formula  space group  system  functional  remark  result
Cs2Li2SnO4  C2/m, No. 12  -  HSE06  -  electron effective mass 0.41 m_e
Ga2AsBi  I-42d, No. 122  -  r²SCAN  -  formation energy -0.21 eV/atom
In2Ga2S3Se  R3m, No. 160  -  LDA  -  calculated band gap 0.66 eV
Ba2AgAuO4  C2/m, No. 12  +1.12% shear strain between [100] and [001]  HSE06  -  mean distance to the nearest neighbour 2.179 Å; shortest distance from Ba to its first shell of neighbours 2.700 Å; longest distance from Ba to its first shell of neighbours 2.754 Å
CdGa2O4  P-42m  -  LDA  -  electron effective mass 0.23 m_e
wolframite InNbO4  -  -  PBEsol  -  elastic Debye temperature 469.8 K
CuScSn  P6_3mc, No. 186  -  r2SCAN-L  -  volume 19.3 Å³/atom
Y2VIr3  R-3m  -  HSE12s  -  calculated band gap 0.00 eV
Cd2ZnSeS2  Cmc2_1, No. 36  -  r²SCAN  -  highest zone-centre vibration of the computed cell 304.9 cm⁻¹
ScInSe2  P6_3/mmc, No. 194  +2% biaxial strain in the (0001) plane, other dimensions held  HSE06  -  lowest optical phonon at the zone centre (negative if imaginary) 32.87 cm⁻¹
SrCdIn2Sn  I4mm, No. 107  -  SevenNet-0 (machine-learned potential)  -  volume 29.8 Å³/atom
RbScO2  P6_3/mmc, No. 194  at 4.5 GPa  PBEsol  without LO-TO splitting  highest zone-center phonon 605 cm-1
Sr3Sc2Au2O5Se2  I4/mmm  -  r2SCAN+D3(BJ)  -  formation energy -2.58 eV/atom
CdI2-type SiS2  P-3m1  -0.5% uniaxial strain along [11-20]  r2SCAN+D3(BJ)  -  lowest optical phonon at the zone centre (negative if imaginary) 241.0 cm⁻¹; mean lattice thermal conductivity at 300 K 26.72 W/(m K); lattice thermal conductivity across the c axis at 300 K 38.62 W/(m K); lattice thermal conductivity along the c axis at 300 K 2.918 W/(m K); mean lattice thermal conductivity at 300 K with a single isotope of each element 27.11 W/(m K)
Rb2NaLiSe2  P-4m2  -  r²SCAN  -  formation energy -1.33 eV/atom
herzenbergite (SnS)  -  -1.5% uniaxial strain along [010]  PBEsol  without LO-TO splitting  highest zone-center phonon 275 cm-1
PdCu2Al3  P4/mmm, No. 123  -  r2SCAN+rVV10  -  density of states within about 0.2 eV of the Fermi level 0.205 states/eV per atom
Rb2In2PbSn  P4mm, No. 99  -  PBEsol  doubtful  density of states within about 0.2 eV of the Fermi level 0.200 states/eV per atom
Cs2InP  Amm2, No. 38  -  PBEsol  -  volume 39.7 Å³/atom
MgYPtGe2  I-4m2, No. 119  -  PET-OMat-S (machine-learned potential)  -  lowest optical phonon at the zone centre (negative if imaginary) 71.98 cm⁻¹
Zn3S2Te  I-4m2, No. 119  -1.5% uniaxial strain along [001]  LDA  -  volume 21.6 Å³/atom
Cd2Zn3Te5  I-4m2  -  PBEsol  -  elastic constant C13 38.38 GPa; elastic constant C33 63.82 GPa; elastic constant C44 25.57 GPa; Poisson's ratio (Hill average) 0.319; longitudinal speed of sound in a polycrystal 3.519 km/s; transverse speed of sound in a polycrystal 1.815 km/s
Si2CGe  P-4m2  -0.5% uniaxial strain along [100]  r²SCAN  -  energy relative to the unstrained cell 0.283 meV/atom; uniaxial stress, positive in tension -1.102 GPa
BSi2P  I-42d  -  revM11  -  calculated band gap 5.00 eV